Calculated properties

formula & system & method & remark & result \\
\hline
melt-quenched amorphous InGaZnO$_4$ (quench rate 270 K/ps) & Ga atom (neighbours O at 1.85, 1.87, 1.96 and 2.06 Å; H at 1.67 Å; nearest metal Zn at 2.82 Å; 1.67 Å from the defect) at interstitial H (charge -1; as H on metal; nearest metals Ga at 1.7 Å, Ga at 1.8 Å, Ga at 2.5 Å, In at 2.8 Å and Ga at 3.2 Å) & HSE06 ΔSCF on r2SCAN geometries & not checked against measurements; a learned potential made the glass; usually not the lowest form at this charge; includes a lasting rearrangement of the glass; without the cell's charged background, about 0.2 eV higher per unit of positive charge & core-level Ga 2p binding-energy shift (relative to its element's mean in the defect-free film) -0.64 eV \\
amorphous Ga$_2$O$_3$ & Ga atom (neighbours O at 1.76, 1.83, 1.86 and 1.90 Å; nearest metal Ga at 2.71 Å; 3.0 Å from the defect) at an O vacancy (charge +2; the missing O was bonded to 3 Ga; nearest metals Ga at 2.1 Å, Ga at 2.4 Å, Ga at 3.0 Å, Ga at 3.2 Å and Ga at 3.5 Å) & LAK ΔSCF on r2SCAN geometries & not checked against measurements; a learned potential made the glass; the structure isn't a minimum in HSE06; includes a lasting rearrangement of the glass; without the cell's charged background, about 0.2 eV higher per unit of positive charge & core-level Ga 2p binding-energy shift (relative to its element's mean in the defect-free film) 0.36 eV \\
amorphous Ga-Zn-O with Ga:Zn = 5:1 & Ga atom (neighbours O at 1.88, 1.93, 1.93 and 2.14 Å; H at 1.55 Å; nearest metal Ga at 2.88 Å; 1.55 Å from the defect) at an O vacancy holding one H (charge -1; as H on metal; the missing O was bonded to 3 Ga; nearest metals Ga at 1.6 Å, Ga at 1.8 Å, Ga at 2.1 Å, Ga at 3.4 Å and Ga at 3.4 Å) & LAK ΔSCF on r2SCAN geometries & not checked against measurements; a learned potential made the glass; metals trap two of the electrons, and in HSE06 such forms are almost never as stable as charge +1; without the cell's charged background, about 0.2 eV higher per unit of positive charge & core-level Ga 2p binding-energy shift (relative to its element's mean in the defect-free film) -0.77 eV \\
bilayer of a-HfO$_2$ on top of a-InGa$_3$Zn$_2$O$_8$ & Ga atom (bonded to 5 O at 1.89 to 2.03 Å; 0.2 Å into the amorphous InGa3Zn2O8 from the interface) in a stack & PBEsol ΔSCF on HSE06 geometries & atoms' shifts narrowly missed their lab check; one small model of the interface & core-level Ga 2p binding-energy shift (relative to the mean line inside the amorphous InGa3Zn2O8) -0.05 eV; initial-state part of the Ga 2p shift (relative to the mean line inside the amorphous InGa3Zn2O8) -0.04 eV; final-state (screening) part of the Ga 2p shift (relative to the mean line inside the amorphous InGa3Zn2O8) -0.01 eV \\